Calculated properties

At the ωB97M-V//ωB97X-D3(BJ) level, the gas-phase abstraction SnCl2 + SiH3 → SnCl + SiH3Cl shows a reaction enthalpy at 298 K of -65.6 kJ/mol, a Gibbs energy of reaction at 100 °C and 1 bar of -59.1 kJ/mol, a Gibbs energy of reaction at 200 °C and 1 bar of -57.3 kJ/mol, a Gibbs energy of reaction at 300 °C and 1 bar of -55.4 kJ/mol and a Gibbs energy of reaction at 400 °C and 1 bar of -53.6 kJ/mol.
At the PBEsol ΔSCF on r²SCAN+rVV10 geometries level, a C atom (in C9H16HfN2; bonded to 3 H and N; one of 3 alike) of the adsorbed product of the step O-Hf(C5H5)(NMe2)2* + H → O-Hf(C5H5)(NMe2)(NMeCH2)* + H2 (earlier: HfCp(NMe2)3 binds at O-H and loses NMe2 as HNMe2) on OH-terminated α-cristobalite SiO₂(101) bearing 4.9 single Si–OH groups per square nanometer (adsorbate coverage of 0.61 per nm²) (remark: its lab check passed, but had no case like this; the product may have lower forms) shows a core-level C 1s binding energy (from the vacuum level of the adsorbate-free surface, calibrated to one measured line) of 291.05 eV.
According to harmonic transition-state theory on optB88-vdW//rev-vdW-DF2, the reaction SiCH3* → CH3* + Si* on Si-terminated tetragonal WSi2(112) (remark: the same calculation in rev-vdW-DF2 missed its lab check on barriers) has a log10 of the forward rate constant in s⁻¹ (200 °C) of 0.8, a log10 of the forward rate constant in s⁻¹ (300 °C) of 2.9, a log10 of the forward rate constant in s⁻¹ (400 °C) of 4.4 and a log10 of the backward rate constant in s⁻¹ (300 °C, per site at unit coverages) of -0.7.
At the transition-state theory on optB88-vdW//r²SCAN+rVV10 level, the reaction C3H7Cl2Si* + H* → C3H8 + Cl2Si* at a full inhibitor layer of trichloro(propyl)silane (bound by Si(nPr)Cl3 + H* → SiC3H7Cl2* + HCl; 2.5 per nm²) on a-HfO₂ with a surface OH coverage of 6.7 per nm² (1.19 nm² of surface per supercell) (remark: r2SCAN+rVV10 missed its lab check on layers' densities and losses; a lower path may exist; one patch of a glass that a learned potential made; with estimated vibrations) shows a log10 of the rate constant of the forward reaction in s⁻¹ (250 °C) of -8.6.
At the DFT-LDA level, polar orthorhombic (Pca21) ZrO₂ with Ge on 6.25% of the cation sites (Zr₃₀Ge₂O₆₄ SQS (one configuration), (111) film, in-plane strain +2% biaxial, single domain, long axis labelled 1, polarization axis labelled 3 with its sense taken from the fluorite parent) (remark: not checked against measurements) shows a piezoelectric constant d33,f of a clamped film (along its normal) of 2.64 pm/V.
At the ωB97M-V//ωB97X-D3(BJ) level, the gas-phase reaction e + BeI₂ → BeI + I⁺ + 2e (remark: not checked against measurements) shows a thermochemical threshold energy at 0 K of 14.35 eV.
According to ωB97M-V/SMD//B3LYP-D4, the first transition state in the aqueous cleavage of the Si-N bond of Si(NH2)F2-NHSiH3 (a cluster model of silicon nitride) by acid hydrolysis with H3O⁺ (3 further explicit waters, etchant at 1 mol/L, associative path; at this point: Si-O forms) has a Si-N Wiberg bond order (bond to the leaving group) of 0.90, an intrinsic atomic orbital charge on the central Si of 2.02 e and an intrinsic atomic orbital charge on the leaving N of -1.20 e.
According to r²SCAN+rVV10//rev-vdW-DF2, CH₂CCC on Ni/Si-terminated NiSi(111) in the presence of preadsorbed silicon (13.0 × 10¹⁴ atoms/cm²) (slab area 1.16 × 10⁻¹⁴ cm² per cell) (remark: the same calculation in rev-vdW-DF2 missed its lab check on clean surfaces; the surface itself rearranges) has a formation energy (against CH4(g) and H2(g)) of 6.81 eV and a change in adsorption energy from the clean surface (positive if weaker) of 1.55 eV.
At the ωB97M-V/SMD//B3LYP-D4 level, the third intermediate in the aqueous cleavage of the Si-N bond of Si(NH2)3-N(CH3)SiH3 (a cluster model of SiCN) by water (3 further explicit waters, in pure water, associative path; at this point: adduct) shows a Si-N Wiberg bond order (bond to the leaving group) of 0.43, an intrinsic atomic orbital charge on the central Si of 1.69 e, an intrinsic atomic orbital charge on the leaving N of -0.78 e and a Si-O Wiberg bond order (new bond) of 0.53.
According to ωB97M-V//ωB97X-D3(BJ), the gas-phase dissociative electron attachment e⁻ + TeMeBr → TeBr⁻ + CH3 (remark: not checked against measurements) has a thermochemical threshold energy at 0 K of -0.15 eV.
At the LAK on r²SCAN geometries level, a Ga atom (bonded to 5 O; 2.50 Å from the defect) at an O vacancy holding two H (charge +2; as one H on metal and a hydroxyl; the missing O was bonded to 2 In and 1 Zn; nearest metals In at 1.9 Å, Zn at 2.3 Å, In at 2.6 Å, Ga at 2.9 Å and Ga at 3.3 Å) in amorphous In-Ga-Zn oxide (In:Ga:Zn = 3:2:1) (remark: such values missed their lab check; a learned potential made the glass) shows a quadrupole coupling C_Q of ⁷¹Ga of 17.7 MHz.
At the r²SCAN+rVV10 level, WCl5 adsorbed on a full inhibitor layer of acetylacetone (enol) (bound by Hacac + NH2* → C5H7O2* + NH3; 3.4 per nm²), less one molecule per cell, on a-Si₃N₄ with 4.3 NH₂/nm² and 4.3 NH/nm² (1.16 nm² of surface per supercell) (remark: not checked against measurements; one patch of a glass that a learned potential made; the slab has a lower form) shows a molecular adsorption energy (negative if bound) of -1.72 eV.
At the LAK on r²SCAN geometries level, an O atom (bonded to 1 In and 3 Zn; 2.90 Å from the defect) at an O vacancy holding one H (charge -1; as H on metal; the missing O was bonded to 1 In and 3 Zn; nearest metals In at 1.4 Å, Zn at 2.2 Å, Zn at 2.4 Å, Zn at 3.0 Å and In at 3.2 Å) in InGaZnO₄ with an amorphous structure (remark: such values missed their lab check; a learned potential made the glass; metals trap two of the electrons, and in HSE06 such forms are almost never as stable as charge +1; includes a lasting rearrangement of the glass) shows a quadrupole coupling C_Q of ¹⁷O of 0.91 MHz.
According to PBEsol with a finer k-mesh on r²SCAN+rVV10 geometries, a short-circuited CoAl(001)/Al₀.₆₇Sc₀.₃₃N(0001)/CoAl(001) capacitor with a wurtzite film and Al-terminated electrodes (8 cation monolayers, alloy ordered with zigzag chains of the minor cation, misfit taken up by straining the CsCl-type CoAl, atomically abrupt interfaces, no domain walls) (remark: the same calculation in r2SCAN+rVV10 missed its lab check; sensitive to spin; includes any change in the interface's bonding) has a change in the electron barrier on polarization switching (pointing away from the electrode minus toward it) of -0.81 eV.
At the PBE0-D3(BJ)/SMD//B3LYP-D4 with no outer waters and a literature proton hydration energy level, the aqueous equilibrium [WO2F2(OH)(H2O)]⁻ ⇌ [WO2F2(OH)2]²⁻ + H⁺ (remark: the same calculation in ωB97M-V/SMD missed its lab check; the method's mean absolute error on like measurements is 4.1 log units) shows a pKa at 25 °C of 11.4.
According to a mean-field microkinetic model on r²SCAN+rVV10//rev-vdW-DF2 (worse than guessing on published processes), three-step thermal ALD of Ru on the Ru(0001) surface with sequential Ru(PF₃)₅, HI and H₂ exposures (doses: 10 Pa for 2 s then 100 Pa for 10 s then 100 Pa for 10 s, with 5 s purges) (remark: this model missed its lab check; no growth of Ru; that may be false, as this functional puts deposition too far uphill) has a net Ru growth per cycle (100 °C) of 0.00 atoms/nm², a net Ru growth per cycle (200 °C) of 0.00 atoms/nm², a net Ru growth per cycle (300 °C) of 0.00 atoms/nm² and a net Ru growth per cycle (400 °C) of 0.00 atoms/nm².
At the r²SCAN-D4//ωB97X-D3(BJ) level, dissociative electron capture by gaseous BCl₂(O₂CH) to give BCl(O₂CH) + Cl⁻ (remark: not checked against measurements) shows a thermochemical threshold energy at 0 K of 0.71 eV.
According to scalar-relativistic r²SCAN, a pair of neutral Cu and Mo atoms in vacuum (lowest state found, V(r)/(Z_1Z_2e²/4πε_0r)) (remark: not checked against measurements) has a screening function (0.3 Å apart) of 0.134, a screening function (0.35 Å apart) of 0.105, a screening function (0.4 Å apart) of 0.0832, a screening function (0.45 Å apart) of 0.0667, a screening function (0.5 Å apart) of 0.0544 and a screening function (0.6 Å apart) of 0.0353.
According to optB88-vdW//rev-vdW-DF2, H–acac bond cleavage in adsorbed Hacac to give acac* and H* on the (0001) face of Co (Hacac: acetylacetone (enol), acac: acetylacetonate) (remark: not checked against measurements) has a reaction energy (each species adsorbed separately) of -0.68 eV.
At the ωB97X-D3(BJ) level, gaseous GeOCl (name: chlorooxogermanium) shows a Hirshfeld charge on the Ge atom of 0.48 e, a Hirshfeld charge on the O atom of -0.35 e, a Hirshfeld charge on the Cl atom of -0.12 e, a Hirshfeld spin population on the Ge atom of 0.39, a Hirshfeld spin population on the O atom of 0.45 and a Hirshfeld spin population on the Cl atom of 0.17.
According to transition-state theory on r²SCAN+rVV10, the reaction GaCl2* → GaCl* + Cl* (decomposition of an adsorbed fragment; the group's Cl moves to a surface Si atom that is three or more bonds from its site, and its Ga atom bonds to a surface Si atom that is two bonds from its site) at the two atoms of one dimer (Si-GaCl2 and Si-Cl) on clean Si(001)-(2×1) apart from the reaction site (slab model with a 2.36 nm² lateral cell) (remark: this method missed its lab check on barriers; a lower path may exist; a state with two lone dangling bonds may have a lower, spin-polarized form; the reference surface isn't in its lowest form) has a log10 of the rate constant of crossing the barrier in s⁻¹ (from an intermediate, 400 °C) of 12.1, a log10 of the rate constant of crossing the barrier in s⁻¹ (from an intermediate, 600 °C) of 12.2, a log10 of the rate constant of crossing the barrier in s⁻¹ (from an intermediate, 800 °C) of 12.2 and a log10 of the rate constant of crossing the barrier in s⁻¹ (from an intermediate, 1000 °C) of 12.3.
According to HSE06 (partly with r²SCAN force constants) + T-matrix and Boltzmann transport, fluorine on the phosphorus site (F_P) in zinc blende GaP (neutral, F relaxed off-center, resembling a vacancy-interstitial pair) (remark: the same calculation in r2SCAN missed its lab check) has a lattice thermal conductivity at 300 K (1e17 defects/cm³) of 113 W/(m K), a lattice thermal conductivity at 300 K (1e18 defects/cm³) of 105 W/(m K), a lattice thermal conductivity at 300 K (1e19 defects/cm³) of 73.2 W/(m K), a lattice thermal conductivity at 300 K (1e20 defects/cm³) of 33.6 W/(m K) and a lattice thermal conductivity at 300 K (1e21 defects/cm³) of 13.7 W/(m K).
At the PBEsol on r²SCAN+rVV10 geometries level, an MFM capacitor at V = 0 (film: Pca21 Hf₀.₅Zr₀.₅O₂ (001), both electrodes: Mo (110)) (8 cation planes thick, ordered alloy, bcc Mo strained to fit the film, abrupt single-domain model, polarization counted from cubic fluorite, with Nb in place of all the outermost cations and 1/2 O added for each outermost cation at its top interface) (remark: not checked against measurements; such voltages were far off in lab checks, mostly with the wrong sign) shows a built-in voltage (top electron barrier minus bottom, at zero displacement field) of 0.31 V.
According to r2SCAN meta-GGA, an O atom (neighbours Ga at 1.88 Å (which has 4 O), Ga at 1.92 Å (5 O), Zn at 1.93 Å (5 O); 2.4 Å from the defect) at interstitial H (charge -1; as H on metal; nearest metals Ga at 1.7 Å, Ga at 2.0 Å, Ga at 2.5 Å, Zn at 2.9 Å and Ga at 3.1 Å) in gallium zinc oxide (amorphous, 5 Ga per 1 Zn) (remark: such values missed their lab check; a learned potential made the glass; usually not the lowest form at this charge) has a quadrupole coupling C_Q of ¹⁷O of 4.78 MHz and a field-gradient asymmetry η of 0.04.